When Pb2Cs2Br3I3 (Pmmm) is calculated with SevenNet-0 (machine-learned potential) (remark: without LO-TO splitting), the highest zone-center phonon is 103 cm⁻¹.